First-principles data

Ga₂AgNaS₄ in I4̄2m by DFT-PBEsol -> stiffness matrix element C33 96.55 GPa, stiffness matrix element C44 15.92 GPa, Hill-averaged Poisson ratio 0.363